Simulation summary

compound & space group & method & formation energy from the elements [eV per atom] \\
\hline
Co$_{2}$CuTe & P$\bar{3}$m1, No. 164 & r2SCAN & 0.1 \\
CaYbNi$_{4}$ & F$\bar{4}$3m, No. 216 & r2SCAN & -0.2 \\
rubidium tetrathiotungstate & P2$_{1}$/m, No. 11 & HSE06+D3 & -1.0 \\
beryllium tungstate & P3$_{1}$21, No. 152 & r²SCAN+U & -2.4 \\
Y$_{2}$ThNi$_{2}$ & C2/m, No. 12 & r2SCAN & -0.3 \\
CuGa$_{15}$As$_{15}$At & Cm, No. 8 & r²SCANh & -0.4 \\
Rb$_{2}$HgSe$_{2}$ & I4/mmm, No. 139 & r²SCAN+rVV10 & -1.0 \\
CsSc$_{13}$Ti$_{6}$S$_{32}$ & P2/m, No. 10 & r²SCAN+rVV10 & -1.9 \\